MgPtSn in F-43m | DFT-PBEsol | heat of formation -0.68 eV per atom
WC2 in R-3m | DFT-PBEsol | heat of formation 0.96 eV per atom
V2NiRh in Cmcm | SCAN+rVV10 (remark: doubtful: it includes the strain energy of another functional's geometry) | heat of formation -0.31 eV per atom
Lu2SbO2 in I4/mmm | DFT-PBEsol | heat of formation -2.72 eV per atom
La2TaNbN4O2 in Pm | MACE-MPA-0 (machine-learned potential) | heat of formation -2.01 eV per atom
CuAgAl2S2Te2 in C2, P1 order with 50% unlike pairs | AM05 (remark: doubtful: it includes the strain energy of another functional's geometry) | heat of formation -0.44 eV per atom
OsNi6Cu in P4/mmm | DFT-PBEsol | heat of formation 0.05 eV per atom
Mo4Rh3Ni3 in P3m1 | DFT-PBEsol | heat of formation 0.11 eV per atom
MoRu8 in I4/mmm | DFT-r2SCAN (remark: doubtful: it includes the strain energy of another functional's geometry) | heat of formation 0.11 eV per atom
Co4AgFe in Pmm2 | DFT (LDA) | heat of formation 0.21 eV per atom
Ta2TiNb3C6 in P3m1 | DFT-PBEsol | heat of formation -0.04 eV per atom
HfZrPtS6 in P3m1 | HSE06+D3(BJ) (remark: doubtful: it includes the strain energy of another functional's geometry) | heat of formation -1.39 eV per atom
Pb2MgSn2S5 in R-3m | PET-OMat-S (machine-learned potential) | heat of formation -0.64 eV per atom
Pt2Ni2GeSi3 in Pm | DFT-PBEsol | heat of formation -0.60 eV per atom
La2Rh4PdAs3 in P-4m2 | MACE-MPA-0 (machine-learned potential) | heat of formation -0.88 eV per atom
neptunium diantimonide in Cmce | DFT-PBEsol | heat of formation -0.11 eV per atom